formula; case; method; remark; result
La on Hf's site in a stack of amorphous HfO2 between TiN(001) electrodes with 5.2 more O per nm²; 2.9 Å from the electrode's outer plane at interface 1, at a site bonded to 1 N + 7 O, 8.6×10¹³ per cm²; LAK; one site in one model; "number of Bader electrons that the electrode gains from the defect -0.40; Bader charge of the La atom 2.21 e"
F occupying the oxygen site in amorphous 4:1:1 In-Ga-Zn oxide; on O site, pre-defect bond distances 2.02 Å to Zn and 2.16/2.16/2.39 Å to In, EC − EF = 0, w.r.t. ½F2 and ½O2; DD-PBE0; "a learned potential made the glass; not checked against measurements; one site in one model"; "formation energy (charge +1) -1.01 eV; formation energy (charge -1) 0.00 eV"
reaction W(N(CH3)2)2* + O* → W(CH3NCH2)(N(CH3)2)* + OH* on W(110); -; RPBE//rev-vdW-DF2; this method puts whole depositions too far uphill; reaction energy (each species adsorbed separately) 0.75 eV
gas-phase dissociation SbPhCl2⁻ → SbCl2⁻ + Ph; -; ωB97M-V//ωB97X-D3(BJ); "not checked against measurements; a ground state's spin is unsure"; dissociation energy at 0 K 2.75 eV
Al_i in amorphous Y2O3; charge q = +1, average of all cells; r²SCAN; "a learned potential made the glass; a saddle is unconfirmed"; "Bader charge of Al (at the transition state of migration) 1.20 e; net spin moment (at the transition state of migration) 0 μB; distance from Al to its nearest atom (at the transition state of migration) 1.76 Å; strain energy of the glass (at the transition state of migration) 3.49 eV"
BCl2(ads) → BCl(ads) + Cl(ads) on Ru(0001) at a B precoverage of 23.6 nm⁻²; surface cell area 1.02 nm²; r2SCAN+rVV10//rev-vdW-DF2; "the same calculation in rev-vdW-DF2 missed its lab check on clean surfaces' barriers; the layer has a lower arrangement that the search missed; the barrier may be too high, as the path starts above the reactants' lowest state; the surface itself rearranges; the layer rearranges into a lower form than its reference; the search may have missed a lower arrangement of the layer"; "activation barrier from the adsorbed reactant 0.60 eV; energy of the transition state less that on the clean surface, both relative to the gas 1.04 eV"
gas-phase dissociation ZnEt(SH) → ZnEt + SH; -; r2SCAN-D4//ωB97X-D3(BJ); not checked against measurements; bond dissociation energy at 0 K 3.58 eV
CH3 adsorbed on Rh(111) already carrying 4.0 CH adsorbates per square nanometre; surface cell area 1.01 nm²; rev-vdW-DF2; -; "shortest bond from adsorbate C to surface Rh 2.09 Å; C-H bond length within the adsorbate 1.10 Å"
N occupying the oxygen site in amorphous 2:1:1 In-Ga-Zn oxide; site: O, original bond lengths: O–Zn 1.92 and 2.02 Å, O–In 2.09 and 2.15 Å; HSE06 (relaxed in HSE06); "a learned potential made the glass; not checked against measurements, and a related check on crystals missed; one site in one model"; "transition level below conduction band (+1/0) 0.62 eV; transition level below conduction band (0/-1) 1.13 eV; transition level above valence band (+1/-1) 1.40 eV; transition level above valence band (+1/0) 1.66 eV; transition level above valence band (0/-1) 1.15 eV"
polar orthorhombic (Pca21) HfO2 with uncompensated vacancies on 3.12% of the O sites; (001) film at -2% biaxial strain, Hf32O62 cell; HSE06 on r2SCAN+rVV10 geometries; not checked against measurements; computed band gap (counting any defect levels) 2.25 eV
Ru_i in amorphous InGaZnO4; midgap Fermi level; r2SCAN+rVV10 on r2SCAN geometries; "not checked against measurements; a learned potential made the glass; the cell was lower at charge +3, which isn't counted"; most stable charge state 4 e
MgCl2 (10-14) surface; reaction Mg* + 2 Cl* + 2 Hacac(g) → Mg vacancy + Mg(acac)2(g) + 2 HCl(g) at a top Mg atom (originally bonded to 5 Cl), 1.56 nm² surface cell; RPBE//r2SCAN+rVV10; r2SCAN+rVV10 missed its lab check on which materials etch; overall reaction energy per atom removed 1.12 eV
isolated neutral H–Mo diatomic system; lowest state found, E(AB) − E(A) − E(B); scalar-relativistic PBE0; not checked against measurements; "interaction energy (0.05 Å apart) 8004.4 eV; interaction energy (0.07 Å apart) 5010.8 eV; interaction energy (0.1 Å apart) 2933.9 eV; interaction energy (0.125 Å apart) 2036.2 eV; interaction energy (0.15 Å apart) 1478.0 eV; interaction energy (0.2 Å apart) 861.2 eV"
a regular In-O bond near the interface of amorphous Al2O3 on bixbyite In2O3(001); 0.6 Å into the bixbyite In2O3 from interface 2, total charge 0, reaction: In-O + H2O → In-OH + H-O; r2SCAN+rVV10; "one path at one site in one model; not checked against measurements"; "energy of the transition state relative to the neutral site alone and H2O in the gas 0.85 eV; energy of the final state relative to the neutral site alone and H2O in the gas 0.58 eV"
a-In–Ga–Zn–O with cation ratio In:Ga:Zn = 5:1:3; "O atom (neighbours In at 2.04 Å (which has 5 O), In at 2.04 Å (5 O), In at 2.13 Å (6 O); 2.35 Å from the defect) at an O vacancy (charge +2; the missing O was bonded to 3 In and 1 Zn; nearest metals In at 2.3 Å, In at 2.7 Å, Zn at 2.7 Å, In at 2.8 Å and In at 3.4 Å)"; r²SCAN; "not checked against measurements; a learned potential made the glass; includes a lasting rearrangement of the glass; without the cell's charged background, about 0.2 eV higher per unit of positive charge; with the core hole its sign may differ"; "initial-state O 1s binding-energy shift (relative to its element's mean in the defect-free film) -0.49 eV; initial-state O 1s binding-energy shift (relative to the same atom without the defect) -0.60 eV"
gaseous MoO2HCl; name: chlorohydridodioxomolybdenum; ωB97M-V//ωB97X-D3(BJ); -; "Mo 4d share of the extra electron's orbital in the relaxed anion 66 %; O 2p share of the extra electron's orbital in the relaxed anion 18 %; Cl 3p share of the extra electron's orbital in the relaxed anion 10 %; share of the extra electron's orbital in the relaxed anion that lies outside the free atoms' occupied shells 5 %; root-mean-square radius of the extra electron's orbital in the relaxed anion 1.5 Å"